Calculated properties

We ran HSE06 on a neutral V_Si center (4-fold site) in GeLa2Ni4Si3 [P-4m2, No. 115] (30-atom cell) and found that its density of states within about 0.4 eV of the Fermi level is 0.496 states/eV per atom.
We ran mBEEF on PtSiZr [P6_3mc, No. 186] and found that its density of states within about 0.4 eV of the Fermi level is 0.247 states/eV per atom.
We ran rVV10 on Hf2Te9Ti [P-1, No. 2] and found that its density of states within about 0.4 eV of the Fermi level is 0.375 states/eV per atom and its energy of mixing from HfTe3 and TiTe3 in the P21/m structure is 4.066 meV/atom.
We ran BLYP on a Ge_Sn center (site 2 of 2) in Si3Sn [P3m1, No. 156] (1 in 8) and found that its density of states within about 0.4 eV of the Fermi level is 0.069 states/eV per atom.
When Ta2WMo [Fm-3m] is calculated with HSE06, the density of states within about 0.4 eV of the Fermi level is 0.643 states/eV per atom.
When a Pt_Pd center (site 3 of 3) in InLa2Pd4Si3 [P-4m2, No. 115] (1 in 16) is calculated with PBEsol, the density of states within about 0.4 eV of the Fermi level is 0.568 states/eV per atom.
When a neutral V_Ga center in GaRu [P4/mmm, No. 123] (under -1.5% of biaxial strain in the (001) plane, 32-atom cell) is calculated with PBEsol, the density of states within about 0.4 eV of the Fermi level is 0.948 states/eV per atom.
We ran BEEF-vdW on an In_Zn center (6-fold site) in Ca3PtZn8 [R-3m, No. 166] (1 in 32) and found that its density of states within about 0.4 eV of the Fermi level is 0.424 states/eV per atom.
When a neutral Pt_i center in N2PtY2 [I4/mmm, No. 139] (25-atom cell) is calculated with BEEF-vdW, the density of states within about 0.4 eV of the Fermi level is 0.143 states/eV per atom.
We ran PBEsol on a neutral Al_Ir center in Al3Hf2Ir [P6_3/mmc, No. 194] (36-atom cell) and found that its density of states within about 0.4 eV of the Fermi level is 0.747 states/eV per atom.
We ran HSE06 on a neutral V_Sb center in Co4Sb12Sn [Im-3, No. 204] (34-atom cell) and found that its density of states within about 0.4 eV of the Fermi level is 0.141 states/eV per atom.
When SrCuP [P-6m2] is calculated with AM05, the density of states within about 0.4 eV of the Fermi level is 0.252 states/eV per atom.
We ran LDA on HfIrGe [Pnma] and found that its density of states within about 0.4 eV of the Fermi level is 0.534 states/eV per atom.
We ran LDA (VWN) on IrRh2Al3 [P4/mmm] and found that its density of states within about 0.4 eV of the Fermi level is 0.313 states/eV per atom.
When a Ga_Zn center (6-fold site) in TaZn2 [P6_3/mmc, No. 194] (4.17% Ga) is calculated with HSE12 (remark: doubtful: the average over energy may be far from the value at the Fermi level itself, and can even change the other way), the density of states within about 0.4 eV of the Fermi level is 0.289 states/eV per atom.
When BaCa3Cu2Pt6 [R3m, No. 160] is calculated with PBEsol, the density of states within about 0.4 eV of the Fermi level is 0.476 states/eV per atom, the shear modulus (Hill average) is 50.86 GPa, the Young's modulus (Hill average) is 134.2 GPa, the highest zone-centre vibration of the computed cell is 244.0 cm⁻¹, the energy of mixing from Ca2Pt3Cu and Ba2Pt3Cu in the R-3m structure is 16.48 meV/atom and the Poisson's ratio (Hill average) is 0.320.
When a neutral V_Ca center in CaMg11Pd [C2/m, No. 12] (52-atom cell) is calculated with r2SCAN, the density of states within about 0.4 eV of the Fermi level is 0.447 states/eV per atom.
We ran r2SCAN on a neutral Pd_Pt center in Al4Ca2Pd3Pt [P-4m2, No. 115] (40-atom cell) and found that its density of states within about 0.4 eV of the Fermi level is 0.453 states/eV per atom.
We ran BLYP on Al8Mo2TaTi [Imm2, No. 44] and found that its density of states within about 0.4 eV of the Fermi level is 0.620 states/eV per atom.
We ran PBEsol on Ti5VPb2O [Cm] and found that its density of states within about 0.4 eV of the Fermi level is 0.916 states/eV per atom and its energy of mixing from Ti6Pb2O and V6Pb2O in the P-3m1 structure is -4.089 meV/atom.
We ran r2SCAN+rVV10 on a neutral Co-on-Pt antisite (next to 4 Co and 8 Pt) in MnCoPt6 [P4/mmm] (32-atom cell) (remark: not the ground state) and found that its density of states within about 0.4 eV of the Fermi level is 0.705 states/eV per atom, its spin polarisation near the Fermi level is -6.19 % and its largest spin moment on one atom is 4.171 μB.
When an O_N center (next to 6 Nb) in HfN6Nb3Ta2 [P-6m2, No. 187] (1 in 24) is calculated with PBEsol, the density of states within about 0.4 eV of the Fermi level is 0.211 states/eV per atom.
When MoRh2Ti6W3 [I4mm, No. 107] is calculated with r2SCAN, the density of states within about 0.4 eV of the Fermi level is 0.948 states/eV per atom and the energy of mixing from Ti3Mo2Rh and Ti3W2Rh in the P4/mmm structure is -0.186 meV/atom.
When a neutral V_Bi center in Ag3Bi3GaS8 [R-3m, No. 166] (30-atom cell) is calculated with LDA, the density of states within about 0.4 eV of the Fermi level is 0.496 states/eV per atom.